Computed values

amorphous In-Ga-Zn-O (In:Ga:Zn = 1:1:2), Zn atom (bonded to 4 O; 3.18 Å from the defect) at interstitial H (charge +1; as a hydroxyl; nearest metals Zn at 2.2 Å, Zn at 2.4 Å, Zn at 2.5 Å, Ga at 2.5 Å and In at 2.7 Å); r²SCAN (remark: such values missed their lab check; a learned potential made the glass); QCC C_Q for Zn-67: -28.7 MHz; quadrupolar asymmetry parameter ηQ: 0.31
amorphous In-Ga-Zn oxide (In:Ga:Zn = 1:3:6), Zn atom (bonded to 5 O; 3.98 Å from the defect) at interstitial H (charge -1; as a hydroxyl; nearest metals Zn at 2.4 Å, Zn at 2.5 Å, Ga at 2.8 Å, Ga at 2.9 Å and Zn at 2.9 Å); LAK on r2SCAN geometries (remark: such values missed their lab check; a learned potential made the glass; it may ionize in a larger cell; metals trap two of the electrons, and in HSE06 such forms are almost never as stable as charge +1); QCC C_Q for Zn-67: -10.6 MHz